Relaxed structures from a DFT study of these cases:
- H2 adsorbed on amorphous Ta2O5 with 4.7 OH per nm², carrying the product of MoCl5 → MoCl4* + Cl* (with one of the surface's O pulled off it and onto the Mo in the product's settled form)
- the reaction MoOCl4* + H2 → MoHOCl3* + HCl on amorphous Ta2O5 with 4.7 OH per nm², carrying the product of MoCl5 → MoCl4* + Cl* (with one of the surface's O pulled off it and onto the Mo in the product's settled form)
- the reaction MoOCl4* + H2 → MoHCl4(OH)* on amorphous Ta2O5 with 4.7 OH per nm², carrying the product of MoCl5 → MoCl4* + Cl* (with one of the surface's O pulled off it and onto the Mo in the product's settled form)

They can include metastable forms and reference structures, such as a clean host or a free molecule. Learned potentials proposed many of the starting structures, and made any amorphous part.

A slab (Cl5H12MoO66Ta24, net moment 1 μB), relaxed in r2SCAN+rVV10 with the first 49 atoms held:
108
Lattice="11.1278 0 0 -0.443 11.4116 0 0 0 27.5" pbc="T T F"
H 3.724 9.519 6
H 2.882 7.387 6.176
O 2.842 9.295 6.318
O 2.924 6.495 6.567
H 0.595 9.244 6.573
H 1.854 0.684 7.546
O 0.745 9.534 7.479
H 6.773 5.905 7.679
O 9.882 7.999 7.74
O 7.698 6.181 7.752
O 4.599 10.292 7.785
O 2.536 0.328 8.125
O 4.84 5.154 8.054
Ta 2.679 9.712 8.248
Ta 3.183 6.081 8.387
O 7.596 0.341 8.471
O 9.711 10.951 8.577
H 5.228 4.592 8.747
O 1.61 5.16 8.701
O 10.525 2.332 8.774
O 10.202 5.142 8.752
Ta 9.133 6.652 8.841
O 3.209 7.957 8.753
Ta 5.841 0.005 9.033
O 1.934 2.64 8.963
Ta 10.502 9.309 9.037
O 4.866 1.625 9.154
Ta 9.224 1.087 9.33
Ta 0.372 3.85 9.551
O 7.918 2.576 9.663
O 1.227 9.526 9.707
Ta 3.028 1.444 9.814
O 8.508 8.423 9.819
O 3.427 10.754 9.916
O -0.254 7.551 10.128
O 3.652 5.792 10.381
O 8.093 5.994 10.474
O 5.946 4.169 10.618
O 5.814 10.594 10.649
Ta 7.89 4.029 10.814
O 9.86 3.814 10.904
O 9.649 0.663 11.041
O 5.704 8.032 10.97
O 10.435 9.963 11.014
O 1.763 1.004 11.234
O 3.557 2.826 11.165
O 1.224 3.877 11.188
Ta 7.494 7.897 11.373
O 2.809 8.551 11.393
Ta 4.338 4.618 11.543
Ta 0.821 8.439 11.548
Ta 4.371 9.533 11.66
Ta 0.238 -0.001 12.21
O 1.281 6.735 12.418
O -0.046 2.047 12.526
O 7.769 9.383 12.466
O 7.996 3.526 12.594
Ta 1.919 2.727 12.685
O 1.007 9.99 12.718
O 3.712 11.148 12.654
O 10.288 8.086 12.769
O 5.385 5.47 12.9
Ta 10.023 3.59 12.984
O 2.946 4.543 12.963
O 9.98 5.429 12.978
O 7.724 6.796 12.986
O 4.834 8.921 13.353
O 1.683 0.924 13.655
O 9.735 11.132 13.688
O 0.787 3.92 13.793
O 3.538 2.32 13.893
Ta 1.73 5.821 14.007
Ta 9.675 6.994 14.107
Ta 8.259 10.126 14.186
O 6.745 11.209 14.21
Ta 3.41 0.232 14.288
Ta 6.547 5.893 14.32
O 3.087 7.075 14.314
H 4.063 2.97 14.378
O 9.443 3.142 14.755
O 0.19 6.6 14.935
O 8.626 8.412 14.948
O 2.94 9.924 15.029
O 8.376 5.635 15.143
Ta 4.104 8.416 15.197
O 4.952 0.731 15.334
O 6.329 4.238 15.266
O 5.722 7.164 15.289
Ta 8.076 3.733 15.903
Ta 6.621 0.279 16.066
Cl 2.497 4.836 16.112
O 5.506 9.633 16.124
O 7.434 1.982 16.165
O 8.044 10.73 16.164
Cl 0.142 9.73 16.367
Cl 2.295 1.099 16.6
H 6.086 9.092 16.674
O 3.495 7.799 16.869
H 8.51 10.45 16.982
H 3.101 6.936 17.069
O 8.535 4.189 17.649
O 6.331 0.175 17.922
Mo 0.263 11.347 18.016
Cl 10.908 2.059 18.305
H 9.092 3.689 18.261
H 5.607 11.002 18.626
Cl 9.37 10.46 18.877
O 1.291 10.921 19.231

A slab (Cl5H14MoO66Ta24, net moment 1 μB), relaxed in r2SCAN+rVV10 with the first 49 atoms held:
110
Lattice="11.1278 0 0 -0.443 11.4116 0 0 0 27.5" pbc="T T F"
H 3.724 9.519 6
H 2.882 7.387 6.176
O 2.842 9.295 6.318
O 2.924 6.495 6.567
H 0.595 9.244 6.573
H 1.854 0.684 7.546
O 0.745 9.534 7.479
H 6.773 5.905 7.679
O 9.882 7.999 7.74
O 7.698 6.181 7.752
O 4.599 10.292 7.785
O 2.536 0.328 8.125
O 4.84 5.154 8.054
Ta 2.679 9.712 8.248
Ta 3.183 6.081 8.387
O 7.596 0.341 8.471
O 9.711 10.951 8.577
H 5.228 4.592 8.747
O 1.61 5.16 8.701
O 10.525 2.332 8.774
O 10.202 5.142 8.752
Ta 9.133 6.652 8.841
O 3.209 7.957 8.753
Ta 5.841 0.005 9.033
O 1.934 2.64 8.963
Ta 10.502 9.309 9.037
O 4.866 1.625 9.154
Ta 9.224 1.087 9.33
Ta 0.372 3.85 9.551
O 7.918 2.576 9.663
O 1.227 9.526 9.707
Ta 3.028 1.444 9.814
O 8.508 8.423 9.819
O 3.427 10.754 9.916
O -0.254 7.551 10.128
O 3.652 5.792 10.381
O 8.093 5.994 10.474
O 5.946 4.169 10.618
O 5.814 10.594 10.649
Ta 7.89 4.029 10.814
O 9.86 3.814 10.904
O 9.649 0.663 11.041
O 5.704 8.032 10.97
O 10.435 9.963 11.014
O 1.763 1.004 11.234
O 3.557 2.826 11.165
O 1.224 3.877 11.188
Ta 7.494 7.897 11.373
O 2.809 8.551 11.393
Ta 4.338 4.618 11.543
Ta 0.82 8.439 11.548
Ta 4.371 9.532 11.66
Ta 0.237 -0.001 12.21
O 1.281 6.735 12.418
O -0.046 2.048 12.525
O 7.771 9.381 12.466
O 7.997 3.526 12.594
Ta 1.919 2.727 12.685
O 1.006 9.99 12.719
O 3.709 11.147 12.651
O 10.287 8.086 12.766
O 5.386 5.466 12.903
Ta 10.023 3.59 12.983
O 2.946 4.543 12.963
O 9.982 5.429 12.976
O 7.724 6.796 12.987
O 4.831 8.924 13.354
O 1.68 0.925 13.657
O 9.732 11.135 13.687
O 0.787 3.92 13.793
O 3.539 2.317 13.887
Ta 1.731 5.822 14.008
Ta 9.675 6.995 14.106
Ta 8.259 10.125 14.187
O 6.741 11.201 14.207
Ta 3.407 0.23 14.284
Ta 6.547 5.893 14.322
O 3.089 7.074 14.313
H 4.068 2.966 14.37
O 9.444 3.14 14.754
O 0.191 6.605 14.934
O 8.632 8.413 14.949
O 2.933 9.925 15.032
O 8.379 5.635 15.143
Ta 4.101 8.418 15.197
O 4.953 0.731 15.322
O 6.33 4.244 15.277
O 5.723 7.168 15.287
Ta 8.082 3.733 15.903
Ta 6.617 0.281 16.064
Cl 2.492 4.84 16.114
O 5.501 9.635 16.127
O 7.436 1.98 16.16
O 8.036 10.729 16.164
Cl 0.108 9.814 16.41
Cl 2.328 1.132 16.605
H 6.084 9.095 16.676
O 3.493 7.797 16.868
H 8.522 10.484 16.981
H 3.099 6.934 17.068
O 8.562 4.168 17.646
O 6.308 0.186 17.918
Mo 0.726 0.032 18.05
H 9.163 3.674 18.225
Cl -0.084 2.202 18.378
H 5.543 11.016 18.607
Cl 9.35 10.657 18.899
O 1.302 10.974 19.257
H 4.517 8.812 23.827
H 4.461 9.52 24.04

A slab (Cl5H14MoO66Ta24, net moment 1 μB), relaxed in r2SCAN+rVV10 with the first 49 atoms held:
110
Lattice="11.1278 0 0 -0.443 11.4116 0 0 0 27.5" pbc="T T F"
H 3.724 9.519 6
H 2.882 7.387 6.176
O 2.842 9.295 6.318
O 2.924 6.495 6.567
H 0.595 9.244 6.573
H 1.854 0.684 7.546
O 0.745 9.534 7.479
H 6.773 5.905 7.679
O 9.882 7.999 7.74
O 7.698 6.181 7.752
O 4.599 10.292 7.785
O 2.536 0.328 8.125
O 4.84 5.154 8.054
Ta 2.679 9.712 8.248
Ta 3.183 6.081 8.387
O 7.596 0.341 8.471
O 9.711 10.951 8.577
H 5.228 4.592 8.747
O 1.61 5.16 8.701
O 10.525 2.332 8.774
O 10.202 5.142 8.752
Ta 9.133 6.652 8.841
O 3.209 7.957 8.753
Ta 5.841 0.005 9.033
O 1.934 2.64 8.963
Ta 10.502 9.309 9.037
O 4.866 1.625 9.154
Ta 9.224 1.087 9.33
Ta 0.372 3.85 9.551
O 7.918 2.576 9.663
O 1.227 9.526 9.707
Ta 3.028 1.444 9.814
O 8.508 8.423 9.819
O 3.427 10.754 9.916
O -0.254 7.551 10.128
O 3.652 5.792 10.381
O 8.093 5.994 10.474
O 5.946 4.169 10.618
O 5.814 10.594 10.649
Ta 7.89 4.029 10.814
O 9.86 3.814 10.904
O 9.649 0.663 11.041
O 5.704 8.032 10.97
O 10.435 9.963 11.014
O 1.763 1.004 11.234
O 3.557 2.826 11.165
O 1.224 3.877 11.188
Ta 7.494 7.897 11.373
O 2.809 8.551 11.393
Ta 4.343 4.619 11.546
Ta 0.816 8.438 11.55
Ta 4.366 9.541 11.657
Ta -0.206 11.409 12.21
O 1.289 6.733 12.414
O -0.044 2.04 12.53
O 7.765 9.38 12.47
O 7.998 3.524 12.584
O 3.711 11.165 12.644
Ta 1.922 2.724 12.689
O 1.017 10 12.704
O 10.301 8.091 12.77
O 5.396 5.447 12.919
O 9.996 5.443 12.944
Ta 10.038 3.604 12.958
O 2.945 4.544 12.958
O 7.728 6.799 12.986
O 4.837 8.965 13.368
O 1.676 0.928 13.685
O 9.75 11.098 13.695
O 0.79 3.919 13.792
O 3.54 2.325 13.886
Ta 1.744 5.823 14.003
Ta 9.693 6.979 14.104
Ta 8.275 10.096 14.189
O 6.747 11.179 14.227
Ta 3.407 0.229 14.282
Ta 6.55 5.914 14.338
O 3.085 7.089 14.313
H 4.042 2.979 14.39
O 9.416 3.216 14.711
O 0.203 6.588 14.939
O 8.683 8.406 14.958
O 2.868 9.916 14.992
O 8.388 5.652 15.141
O 5.74 7.238 15.247
Ta 4.096 8.44 15.191
O 4.928 0.737 15.35
O 6.325 4.308 15.36
Ta 8.089 3.733 15.912
Ta 6.609 0.263 16.051
O 10.435 1.268 16.089
O 7.426 1.977 16.073
Cl 2.527 4.829 16.098
O 8.003 10.632 16.165
O 5.323 9.725 16.263
Cl 2.448 1.1 16.747
O 3.505 7.784 16.858
Cl 0.106 9.889 16.908
H 3.134 6.907 17.045
H 8.442 10.274 16.95
H 5.38 9.465 17.192
Mo 0.176 0.736 17.381
O 8.702 4.067 17.632
O 6.541 0.184 17.949
H 9.477 3.726 18.116
H 7.24 0.318 18.6
Cl 0.386 2.666 18.704
H 3.731 9.496 18.855
Cl 9.267 11.408 18.962
H 4.125 10.092 19.065

A slab (Cl5H12MoO66Ta24, net moment 1 μB), relaxed in r2SCAN+rVV10 with the first 49 atoms held:
108
Lattice="11.1278 0 0 -0.443 11.4116 0 0 0 27.5" pbc="T T F"
H 3.724 9.519 6
H 2.882 7.387 6.176
O 2.842 9.295 6.318
O 2.924 6.495 6.567
H 0.595 9.244 6.573
H 1.854 0.684 7.546
O 0.745 9.534 7.479
H 6.773 5.905 7.679
O 9.882 7.999 7.74
O 7.698 6.181 7.752
O 4.599 10.292 7.785
O 2.536 0.328 8.125
O 4.84 5.154 8.054
Ta 2.679 9.712 8.248
Ta 3.183 6.081 8.387
O 7.596 0.341 8.471
O 9.711 10.951 8.577
H 5.228 4.592 8.747
O 1.61 5.16 8.701
O 10.525 2.332 8.774
O 10.202 5.142 8.752
Ta 9.133 6.652 8.841
O 3.209 7.957 8.753
Ta 5.841 0.005 9.033
O 1.934 2.64 8.963
Ta 10.502 9.309 9.037
O 4.866 1.625 9.154
Ta 9.224 1.087 9.33
Ta 0.372 3.85 9.551
O 7.918 2.576 9.663
O 1.227 9.526 9.707
Ta 3.028 1.444 9.814
O 8.508 8.423 9.819
O 3.427 10.754 9.916
O -0.254 7.551 10.128
O 3.652 5.792 10.381
O 8.093 5.994 10.474
O 5.946 4.169 10.618
O 5.814 10.594 10.649
Ta 7.89 4.029 10.814
O 9.86 3.814 10.904
O 9.649 0.663 11.041
O 5.704 8.032 10.97
O 10.435 9.963 11.014
O 1.763 1.004 11.234
O 3.557 2.826 11.165
O 1.224 3.877 11.188
Ta 7.494 7.897 11.373
O 2.809 8.551 11.393
Ta 4.342 4.618 11.546
Ta 0.817 8.437 11.55
Ta 4.367 9.54 11.657
Ta -0.204 11.409 12.208
O 1.289 6.734 12.417
O -0.043 2.04 12.532
O 7.763 9.381 12.469
O 7.997 3.523 12.583
O 3.713 11.167 12.644
Ta 1.922 2.725 12.69
O 1.018 10 12.703
O 10.301 8.092 12.771
O 5.396 5.443 12.92
O 9.994 5.442 12.948
Ta 10.036 3.604 12.958
O 2.944 4.545 12.958
O 7.727 6.8 12.987
O 4.838 8.965 13.367
O 1.68 0.93 13.684
O 9.756 11.098 13.696
O 0.789 3.919 13.793
O 3.543 2.328 13.886
Ta 1.74 5.822 14.006
Ta 9.69 6.983 14.106
Ta 8.276 10.103 14.185
O 6.763 11.204 14.223
Ta 3.412 0.232 14.282
Ta 6.55 5.91 14.339
O 3.082 7.09 14.318
H 4.043 2.982 14.392
O 9.411 3.214 14.711
O 0.2 6.59 14.94
O 8.68 8.41 14.957
O 2.873 9.92 14.995
O 8.387 5.655 15.144
O 5.734 7.229 15.25
Ta 4.092 8.439 15.191
O 4.936 0.736 15.348
O 6.329 4.305 15.362
Ta 8.094 3.737 15.919
Ta 6.617 0.268 16.053
O 10.441 1.279 16.088
O 7.431 1.982 16.102
Cl 2.526 4.829 16.098
O 5.351 9.718 16.233
O 8.009 10.638 16.162
Cl 2.454 1.104 16.744
O 3.518 7.801 16.868
Cl 0.105 9.894 16.881
H 8.453 10.281 16.946
H 3.143 6.932 17.078
H 5.511 9.398 17.131
Mo 0.182 0.738 17.376
O 8.717 4.082 17.633
O 6.534 0.154 17.948
H 9.491 3.738 18.118
H 7.217 0.311 18.61
Cl 0.395 2.661 18.711
Cl 9.276 11.403 18.955

A slab (Cl4H13MoO66Ta24, net moment 1 μB), relaxed in r2SCAN+rVV10 with the first 49 atoms held:
108
Lattice="11.1278 0 0 -0.443 11.4116 0 0 0 27.5" pbc="T T F"
H 3.724 9.519 6
H 2.882 7.387 6.176
O 2.842 9.295 6.318
O 2.924 6.495 6.567
H 0.595 9.244 6.573
H 1.854 0.684 7.546
O 0.745 9.534 7.479
H 6.773 5.905 7.679
O 9.882 7.999 7.74
O 7.698 6.181 7.752
O 4.599 10.292 7.785
O 2.536 0.328 8.125
O 4.84 5.154 8.054
Ta 2.679 9.712 8.248
Ta 3.183 6.081 8.387
O 7.596 0.341 8.471
O 9.711 10.951 8.577
H 5.228 4.592 8.747
O 1.61 5.16 8.701
O 10.525 2.332 8.774
O 10.202 5.142 8.752
Ta 9.133 6.652 8.841
O 3.209 7.957 8.753
Ta 5.841 0.005 9.033
O 1.934 2.64 8.963
Ta 10.502 9.309 9.037
O 4.866 1.625 9.154
Ta 9.224 1.087 9.33
Ta 0.372 3.85 9.551
O 7.918 2.576 9.663
O 1.227 9.526 9.707
Ta 3.028 1.444 9.814
O 8.508 8.423 9.819
O 3.427 10.754 9.916
O -0.254 7.551 10.128
O 3.652 5.792 10.381
O 8.093 5.994 10.474
O 5.946 4.169 10.618
O 5.814 10.594 10.649
Ta 7.89 4.029 10.814
O 9.86 3.814 10.904
O 9.649 0.663 11.041
O 5.704 8.032 10.97
O 10.435 9.963 11.014
O 1.763 1.004 11.234
O 3.557 2.826 11.165
O 1.224 3.877 11.188
Ta 7.494 7.897 11.373
O 2.809 8.551 11.393
Ta 4.337 4.618 11.542
Ta 0.822 8.441 11.55
Ta 4.372 9.531 11.663
Ta 0.236 -0.001 12.209
O 1.278 6.734 12.419
O -0.042 2.048 12.523
O 7.774 9.374 12.474
O 7.996 3.52 12.591
Ta 1.922 2.725 12.684
O 1.009 9.991 12.715
O 3.715 11.145 12.659
O 10.292 8.09 12.787
O 5.379 5.479 12.896
Ta 10.023 3.587 12.981
O 2.946 4.541 12.962
O 9.969 5.427 12.978
O 7.722 6.784 12.981
O 4.833 8.912 13.354
O 1.688 0.926 13.657
O 9.718 11.146 13.666
O 0.785 3.919 13.791
O 3.538 2.322 13.903
Ta 1.728 5.818 14.006
Ta 9.672 6.988 14.112
Ta 8.272 10.112 14.202
O 6.751 11.183 14.223
Ta 3.415 0.237 14.292
Ta 6.545 5.889 14.314
O 3.074 7.082 14.321
H 4.069 2.974 14.379
O 9.439 3.125 14.749
O 0.182 6.565 14.939
O 8.577 8.378 14.941
O 2.967 9.933 15.041
O 8.369 5.618 15.146
O 6.325 4.208 15.226
Ta 4.106 8.409 15.202
O 4.97 0.735 15.332
O 5.713 7.144 15.297
Ta 8.064 3.719 15.887
Ta 6.624 0.263 16.075
Cl 2.52 4.823 16.104
O 5.519 9.62 16.133
Cl 0.077 9.705 16.076
O 7.443 1.972 16.205
O 8.054 10.724 16.18
Cl 2.292 1.055 16.621
H 6.118 9.074 16.657
O 3.491 7.804 16.877
H 8.571 10.469 16.975
H 3.088 6.945 17.079
O 8.551 4.201 17.624
O 6.299 0.158 17.932
Mo 0.569 10.978 18.004
H 8.79 3.702 18.409
H 0.539 1.091 18.576
H 5.472 10.961 18.565
Cl 9.566 10.411 18.844
O 1.657 10.364 19.088

A slab (Cl5H14MoO66Ta24, net moment 1 μB), relaxed in r2SCAN+rVV10 with the first 49 atoms held:
110
Lattice="11.1278 0 0 -0.443 11.4116 0 0 0 27.5" pbc="T T F"
H 3.724 9.519 6
H 2.882 7.387 6.176
O 2.842 9.295 6.318
O 2.924 6.495 6.567
H 0.595 9.244 6.573
H 1.854 0.684 7.546
O 0.745 9.534 7.479
H 6.773 5.905 7.679
O 9.882 7.999 7.74
O 7.698 6.181 7.752
O 4.599 10.292 7.785
O 2.536 0.328 8.125
O 4.84 5.154 8.054
Ta 2.679 9.712 8.248
Ta 3.183 6.081 8.387
O 7.596 0.341 8.471
O 9.711 10.951 8.577
H 5.228 4.592 8.747
O 1.61 5.16 8.701
O 10.525 2.332 8.774
O 10.202 5.142 8.752
Ta 9.133 6.652 8.841
O 3.209 7.957 8.753
Ta 5.841 0.005 9.033
O 1.934 2.64 8.963
Ta 10.502 9.309 9.037
O 4.866 1.625 9.154
Ta 9.224 1.087 9.33
Ta 0.372 3.85 9.551
O 7.918 2.576 9.663
O 1.227 9.526 9.707
Ta 3.028 1.444 9.814
O 8.508 8.423 9.819
O 3.427 10.754 9.916
O -0.254 7.551 10.128
O 3.652 5.792 10.381
O 8.093 5.994 10.474
O 5.946 4.169 10.618
O 5.814 10.594 10.649
Ta 7.89 4.029 10.814
O 9.86 3.814 10.904
O 9.649 0.663 11.041
O 5.704 8.032 10.97
O 10.435 9.963 11.014
O 1.763 1.004 11.234
O 3.557 2.826 11.165
O 1.224 3.877 11.188
Ta 7.494 7.897 11.373
O 2.809 8.551 11.393
Ta 4.338 4.618 11.543
Ta 0.82 8.439 11.548
Ta 4.37 9.533 11.66
Ta 0.237 -0.001 12.21
O 1.281 6.735 12.418
O -0.046 2.048 12.525
O 7.771 9.382 12.466
O 7.996 3.526 12.594
Ta 1.919 2.727 12.685
O 1.006 9.99 12.719
O 3.708 11.147 12.651
O 10.287 8.086 12.767
O 5.387 5.466 12.902
Ta 10.023 3.59 12.983
O 2.946 4.543 12.963
O 9.982 5.429 12.976
O 7.724 6.796 12.987
O 4.831 8.923 13.354
O 1.68 0.925 13.658
O 9.732 11.135 13.687
O 0.787 3.92 13.793
O 3.539 2.317 13.887
Ta 1.73 5.822 14.008
Ta 9.675 6.995 14.106
Ta 8.259 10.125 14.187
O 6.741 11.2 14.208
Ta 3.407 0.23 14.284
Ta 6.547 5.893 14.322
O 3.089 7.074 14.312
H 4.07 2.965 14.369
O 9.444 3.14 14.754
O 0.191 6.606 14.934
O 8.632 8.413 14.95
O 2.932 9.924 15.031
O 8.379 5.634 15.142
Ta 4.101 8.417 15.197
O 4.953 0.73 15.321
O 6.33 4.244 15.277
O 5.723 7.168 15.287
Ta 8.081 3.733 15.903
Ta 6.617 0.28 16.064
Cl 2.491 4.84 16.114
O 5.5 9.634 16.128
O 7.435 1.98 16.159
O 8.036 10.729 16.165
Cl 0.106 9.817 16.413
Cl 2.329 1.133 16.605
H 6.082 9.095 16.677
O 3.493 7.797 16.868
H 8.521 10.485 16.982
H 3.1 6.933 17.068
O 8.56 4.167 17.646
O 6.308 0.186 17.918
Mo 0.726 0.036 18.05
H 9.159 3.673 18.227
Cl -0.082 2.207 18.376
H 5.546 11.018 18.611
Cl 9.348 10.664 18.9
O 1.3 10.978 19.258
H 4.562 9.284 23.985
H 4.65 10.003 24.142

A slab (Cl5H14MoO66Ta24, net moment 1 μB), relaxed in r2SCAN+rVV10 with the first 49 atoms held:
110
Lattice="11.1278 0 0 -0.443 11.4116 0 0 0 27.5" pbc="T T F"
H 3.724 9.519 6
H 2.882 7.387 6.176
O 2.842 9.295 6.318
O 2.924 6.495 6.567
H 0.595 9.244 6.573
H 1.854 0.684 7.546
O 0.745 9.534 7.479
H 6.773 5.905 7.679
O 9.882 7.999 7.74
O 7.698 6.181 7.752
O 4.599 10.292 7.785
O 2.536 0.328 8.125
O 4.84 5.154 8.054
Ta 2.679 9.712 8.248
Ta 3.183 6.081 8.387
O 7.596 0.341 8.471
O 9.711 10.951 8.577
H 5.228 4.592 8.747
O 1.61 5.16 8.701
O 10.525 2.332 8.774
O 10.202 5.142 8.752
Ta 9.133 6.652 8.841
O 3.209 7.957 8.753
Ta 5.841 0.005 9.033
O 1.934 2.64 8.963
Ta 10.502 9.309 9.037
O 4.866 1.625 9.154
Ta 9.224 1.087 9.33
Ta 0.372 3.85 9.551
O 7.918 2.576 9.663
O 1.227 9.526 9.707
Ta 3.028 1.444 9.814
O 8.508 8.423 9.819
O 3.427 10.754 9.916
O -0.254 7.551 10.128
O 3.652 5.792 10.381
O 8.093 5.994 10.474
O 5.946 4.169 10.618
O 5.814 10.594 10.649
Ta 7.89 4.029 10.814
O 9.86 3.814 10.904
O 9.649 0.663 11.041
O 5.704 8.032 10.97
O 10.435 9.963 11.014
O 1.763 1.004 11.234
O 3.557 2.826 11.165
O 1.224 3.877 11.188
Ta 7.494 7.897 11.373
O 2.809 8.551 11.393
Ta 4.339 4.617 11.543
Ta 0.819 8.439 11.548
Ta 4.369 9.534 11.659
Ta 0.237 0 12.21
O 1.281 6.732 12.412
O -0.043 2.047 12.526
O 7.766 9.377 12.476
O 7.995 3.527 12.591
O 3.705 11.147 12.648
Ta 1.919 2.726 12.687
O 1.002 9.989 12.72
O 10.287 8.081 12.762
O 5.392 5.457 12.904
Ta 10.023 3.59 12.981
O 2.947 4.542 12.961
O 9.985 5.427 12.982
O 7.728 6.799 12.991
O 4.829 8.929 13.355
O 1.682 0.923 13.664
O 9.721 11.148 13.679
O 0.788 3.918 13.794
O 3.539 2.318 13.888
Ta 1.732 5.821 14.001
Ta 9.681 6.999 14.112
Ta 8.26 10.13 14.189
O 6.761 11.224 14.211
Ta 3.413 0.231 14.287
Ta 6.554 5.889 14.321
O 3.09 7.072 14.305
H 4.068 2.967 14.37
O 9.429 3.138 14.745
O 0.199 6.609 14.934
O 8.668 8.426 14.967
O 2.914 9.922 15.037
O 8.384 5.637 15.146
Ta 4.098 8.418 15.193
O 4.978 0.73 15.294
O 6.343 4.237 15.28
O 5.727 7.17 15.275
Ta 8.089 3.731 15.915
O 0.022 10.144 15.947
Ta 6.622 0.285 16.074
Cl 2.501 4.828 16.106
O 5.491 9.637 16.119
O 7.432 1.986 16.205
O 8.016 10.699 16.185
Cl 2.394 1.08 16.633
H 6.062 9.101 16.683
O 3.51 7.776 16.859
H 8.462 10.347 16.987
H 3.103 6.923 17.076
Mo 0.215 10.954 17.381
Cl 10.504 1.476 17.618
O 8.569 4.221 17.648
H 0.487 6.648 17.685
O 6.232 0.174 17.916
H 0.443 7.215 18.166
H 9.134 3.779 18.291
H 5.275 11.019 18.495
Cl 9.673 9.818 18.619
Cl 1.795 10.031 18.755

A slab (Cl5H12MoO66Ta24, net moment 1 μB), relaxed in r2SCAN+rVV10 with the first 49 atoms held:
108
Lattice="11.1278 0 0 -0.443 11.4116 0 0 0 27.5" pbc="T T F"
H 3.724 9.519 6
H 2.882 7.387 6.176
O 2.842 9.295 6.318
O 2.924 6.495 6.567
H 0.595 9.244 6.573
H 1.854 0.684 7.546
O 0.745 9.534 7.479
H 6.773 5.905 7.679
O 9.882 7.999 7.74
O 7.698 6.181 7.752
O 4.599 10.292 7.785
O 2.536 0.328 8.125
O 4.84 5.154 8.054
Ta 2.679 9.712 8.248
Ta 3.183 6.081 8.387
O 7.596 0.341 8.471
O 9.711 10.951 8.577
H 5.228 4.592 8.747
O 1.61 5.16 8.701
O 10.525 2.332 8.774
O 10.202 5.142 8.752
Ta 9.133 6.652 8.841
O 3.209 7.957 8.753
Ta 5.841 0.005 9.033
O 1.934 2.64 8.963
Ta 10.502 9.309 9.037
O 4.866 1.625 9.154
Ta 9.224 1.087 9.33
Ta 0.372 3.85 9.551
O 7.918 2.576 9.663
O 1.227 9.526 9.707
Ta 3.028 1.444 9.814
O 8.508 8.423 9.819
O 3.427 10.754 9.916
O -0.254 7.551 10.128
O 3.652 5.792 10.381
O 8.093 5.994 10.474
O 5.946 4.169 10.618
O 5.814 10.594 10.649
Ta 7.89 4.029 10.814
O 9.86 3.814 10.904
O 9.649 0.663 11.041
O 5.704 8.032 10.97
O 10.435 9.963 11.014
O 1.763 1.004 11.234
O 3.557 2.826 11.165
O 1.224 3.877 11.188
Ta 7.494 7.897 11.373
O 2.809 8.551 11.393
Ta 4.338 4.618 11.543
Ta 0.82 8.439 11.548
Ta 4.37 9.533 11.66
Ta 0.237 -0.001 12.21
O 1.281 6.735 12.418
O -0.046 2.048 12.524
O 7.771 9.381 12.466
O 7.996 3.526 12.594
Ta 1.919 2.727 12.685
O 1.006 9.99 12.719
O 3.708 11.147 12.651
O 10.288 8.086 12.767
O 5.387 5.465 12.903
Ta 10.023 3.59 12.982
O 2.946 4.543 12.963
O 9.982 5.429 12.976
O 7.724 6.796 12.987
O 4.831 8.924 13.354
O 1.679 0.925 13.658
O 9.732 11.135 13.687
O 0.787 3.92 13.793
O 3.539 2.317 13.887
Ta 1.731 5.822 14.008
Ta 9.675 6.995 14.106
Ta 8.258 10.125 14.187
O 6.741 11.2 14.207
Ta 3.406 0.229 14.284
Ta 6.547 5.893 14.322
O 3.089 7.074 14.312
H 4.067 2.965 14.372
O 9.444 3.139 14.754
O 0.191 6.606 14.934
O 8.633 8.413 14.95
O 2.932 9.924 15.032
O 8.379 5.634 15.142
Ta 4.101 8.417 15.197
O 4.953 0.73 15.32
O 6.331 4.244 15.278
O 5.723 7.168 15.287
Ta 8.082 3.732 15.903
Ta 6.617 0.281 16.064
Cl 2.492 4.839 16.113
O 5.5 9.634 16.127
O 7.435 1.98 16.16
O 8.034 10.729 16.165
Cl 0.105 9.822 16.415
Cl 2.331 1.135 16.605
H 6.082 9.095 16.676
O 3.494 7.796 16.868
H 8.521 10.487 16.982
H 3.102 6.931 17.068
O 8.563 4.167 17.646
O 6.305 0.186 17.917
Mo 0.726 0.043 18.051
H 9.167 3.673 18.223
Cl -0.077 2.216 18.375
H 5.537 11.018 18.607
Cl 9.347 10.676 18.901
O 1.3 10.983 19.258
